Simulation summary

Mg3ZnTe4 (space group P-43m), temperature: 300 by Boltzmann equation in PET-MAD, on a structure that the potential relaxed and DFT didn't → four-phonon scattering fraction for heat-carrying phonons at room temperature (BTE, MLIP) 18.1 %, mean free path above which phonons carry half of the heat at room temperature (Boltzmann transport, machine-learned potential) 205.9 nm, BTE-calculated a-axis lattice thermal conductivity κL at room temperature using a machine learning potential (MLP) 12.82 W/(m·K), bb component of the lattice thermal conductivity tensor at room temperature (BTE with MLIP force constants) 12.82 W/(m·K), phonon thermal conductivity along the c axis at room temperature from the BTE with an ML potential 12.82 W/(m·K)
monoclinic BaTi(PO4)2 (space group C2/c), temperature: 300 by Boltzmann equation in PET-MAD, on a structure that the potential relaxed and DFT didn't → four-phonon scattering fraction for heat-carrying phonons at room temperature (BTE, MLIP) 14.2 %, mean free path above which phonons carry half of the heat at room temperature (Boltzmann transport, machine-learned potential) 1.9 nm, BTE-calculated a-axis lattice thermal conductivity κL at room temperature using a machine learning potential (MLP) 0.87 W/(m·K), bb component of the lattice thermal conductivity tensor at room temperature (BTE with MLIP force constants) 2.44 W/(m·K), phonon thermal conductivity along the c axis at room temperature from the BTE with an ML potential 1.27 W/(m·K)